crystal & case & functional & remark & segregation energy from the film's middle (negative if favorable) [eV per Nb] \\
\hline
a free-standing (001) film of 6 cation layers cut from monoclinic (P21/c) HfO2 & 2×1 cell, bare, doped with 1 Nb for Hf and 1 N for O per 53 Å² cell, dopants in the second cation layer & r2SCAN+rVV10 & this method missed its lab check & -0.097 \\